compound	space group	theory	result
Nb4W3Rh	Pmmm	r²SCAN	mean Bader atomic volume of niobium 14.1 Å3; mean Bader atomic volume of tungsten 19.2 Å3; mean Bader atomic volume of rhodium 19.1 Å3
orthorhombic Al2ZnPt	Cmcm	r²SCAN	plasma frequency ωp 5.36 eV; RMS Fermi velocity 8.91 ×10⁵ m/s; ρλ 16.2 ×10⁻¹⁶ Ω m²; ωp,min 4.83 eV; largest principal value of ωp 6.11 eV; resistivity scaling figure of merit ρλ for the best axis 13.3 ×10⁻¹⁶ Ω m²
FeNi5Al6	Cmmm	r²SCAN	fractional change in magnetic moment per fractional change in volume 1.61; bulk modulus −V(∂P/∂V) 170 GPa
orthorhombic AuAg2La3	Cmmm	r²SCAN	La 5d orbital occupancy per atom 2.2; La 5d-band center vs. EF (occupied states) -1.94 eV; La 4f orbital occupancy per atom 0.2; La 4f-band center vs. EF (occupied states) -1.72 eV; Ag 4d orbital occupancy per atom 9.7; Ag 4d-band center vs. EF (occupied states) -5.03 eV